Task: estimate the rVV10 result for In4Ir2Y3 [No. 174] (remark: doubtful: it includes the strain energy of another functional's geometry).
Answer: formation energy -0.60 eV per atom